First-principles data

According to r2SCAN meta-GGA, MoPt14Zn (space group P4/mmm, tetragonal) has an E_f of -0.19 eV/atom.
According to r2SCAN meta-GGA, Hf4Co2In4Sn (space group P2/m) has an E_f of -0.34 eV/atom.